Simulation summary

compound; case; method; remark; VBM relative to wurtzite, aligned at the anions [eV]; E_CBM − E_CBM(wurtzite), aligned at the anions [eV]
Al-doped rocksalt Ga0.75Sc0.25N with 33.3% of the cation sites substituted; stress-free, one quasi-random Ga20Al16Sc12N48 cell; HSE06 on r2SCAN+rVV10 geometries; not checked against measurements; 0.73; -0.24
planar-constrained hexagonal h-GaN with 16.7% of the cations replaced by Zn and 16.7% by Hf; stress-free, one quasi-random Ga32Zn8Hf8N48 cell; HSE06 on r2SCAN+rVV10 geometries; not checked against measurements; 0.33; 0.04
zinc blende GaN with B on 6.25% of the cation sites; stress-free, one quasi-random Ga45B3N48 cell; HSE06 on r2SCAN+rVV10 geometries; not checked against measurements; 0.01; -0.18
ZB Al0.83Sc0.17N containing 12.5% gadolinium (cation basis); stress-free, one quasi-random Al34Sc8Gd6N48 cell; HSE06 on r2SCAN+rVV10 geometries; "not checked against measurements; 4f levels left out"; -0.07; -0.47
Lu-doped rocksalt AlN with 8.33% of the cation sites substituted; stress-free, one quasi-random Al44Lu4N48 cell; HSE06 on r2SCAN+rVV10 geometries; not checked against measurements; 0.92; 0.08
zinc-blende phase of Al0.67Sc0.33N in which titanium substitutes for 4.17% of the cations and carbon for 4.17% of the anions; stress-free, one quasi-random Al30Sc16Ti2C2N46 cell; HSE06 on r2SCAN+rVV10 geometries; not checked against measurements; -0.14; -0.60
layered hexagonal GaN doped with 8.33 cat% Sc, held flat; stress-free, one quasi-random Ga44Sc4N48 cell; HSE06 on r2SCAN+rVV10 geometries; not checked against measurements; 0.65; 0.00
layered hexagonal GaN doped with 12.5 cat% Sc, held flat; stress-free, one quasi-random Ga42Sc6N48 cell; HSE06 on r2SCAN+rVV10 geometries; not checked against measurements; 0.70; -0.02
NaCl-type Al0.75Sc0.25N with beryllium substituting for 4.17% of the cations and oxygen for 4.17% of the anions; stress-free, one quasi-random Al34Sc12Be2N46O2 cell; HSE06 on r2SCAN+rVV10 geometries; not checked against measurements; 1.01; -0.63
rock-salt GaN co-doped with 4.17 at.% Zn and 2.08 at.% Ta (cation basis); stress-free, one quasi-random Ga45Zn2TaN48 cell; HSE06 on r2SCAN+rVV10 geometries; not checked against measurements; 0.15; -1.14
zinc blende AlN with Dy on 4.17% of the cation sites; stress-free, one quasi-random Al46Dy2N48 cell; HSE06 on r2SCAN+rVV10 geometries; "not checked against measurements; 4f levels left out"; 0.00; -1.02
layered hexagonal (held flat) AlN with In on 25% of the cation sites, with the dopants filling adjacent basal planes in turn; stress-free, Al36In12N48 cell; HSE06 on r2SCAN+rVV10 geometries; not checked against measurements; -0.30; 0.61